Q: What does r²SCAN give for cubic potassium hexachlorotellurate (at p = 4 GPa)?
A: The hole mass (harmonic mean over directions) is 1.356 m_e.

Task: estimate the GGA-PBEsol result for GaLuO3 [R3, no. 146] (remark: doubtful).
Answer: hole mass (harmonic mean over directions) 2.797 m_e

Task: estimate the r²SCAN result for HfPtSi [F-43m].
Answer: hole mass (harmonic mean over directions) 0.401 m_e, shear modulus (Hill average) 74.53 GPa, Young's modulus (Hill average) 196.1 GPa, elastic constant C11 251.6 GPa and elastic constant C12 139.9 GPa

Task: estimate the GGA-PBE result for Zn2TiGeO6 [R3, no. 146] (remark: doubtful).
Answer: hole mass (harmonic mean over directions) 1.269 m_e